Calculated properties

Within DFT (r2SCAN), Nb_Li⁰ (site 1 of 3) in Li5NbO5 (C2/c, no. 15) (44 atoms per supercell) is found to have a net μ_spin per cell of 2 μ_B and a maximum spin magnetic moment on a single atom of 0.805 μ_B.
A neutral Rh interstitial in LaRhAl11 (P-1) (26-atom cell, from the pure elements) was studied in r2SCAN-L (remark: doubtful: it includes the strain energy of another functional's geometry), where its formation energy E_f equals -0.54 eV.
LaYInGa (P4mm, no. 99) was studied in r2SCAN+D3(BJ)-ATM+SOC, where its DOS within ~0.4 eV of E_F equals 0.555 states/eV per atom.
SiSn (Pnnm) was studied in DFT-PBEsol, where its V/N equals 26.7 Å³/atom.
Within PET-OMAD-S (machine-learned potential), Ga_Sn (site 5 of 7) in Ni6Sn7Bi (Pm, no. 6) (site fraction 1/14) is found to have a substitution energy of 0.05 eV.
Within hybrid DFT (HSE06), the HgAsP(11-20) surface (R3m, no. 160) (slab thickness = 5.2 Å) (remark: doubtful: it includes the strain energy of another functional's geometry) is found to have a γ_surf of 0.31 J/m².
Within HISS, the Tl2ReCl2Br4(1 1 0) surface (C2/m, no. 12) (slab thickness = 17.2 Å) (remark: not the ground state) is found to have an ionization energy of 7.23 eV.
the BaMn2PAs(1 0 0) surface (I4mm, no. 107) (slab thickness = 5.7 Å) was studied in DFT-PBEsol, where its γ_surf equals 1.39 J/m².